Computed values

r²SCAN+rVV10 gives squaric acid (C4H2O4) an E_form of -0.6 eV per atom.
r²SCAN predicts that ScNiCu in Cmcm has an abs(C_Q) for Ni of 14.9 MHz, a highest pure quadrupole resonance frequency of nickel of 7.47 MHz, a V_zz(Cu) of 5.36 ×10²¹ V/m², a η_Q(Cu) of 0.23, an abs(C_Q) for Cu of 28.5 MHz and a highest pure quadrupole resonance frequency of copper of 14.4 MHz.